{"compound": "NiSn4", "space_group": "Fddd", "method": "DFT (r2SCAN)", "width of hyperbolic range [eV]": 0.00, "mean interband ε2 from 800 to 2500 nm": 48}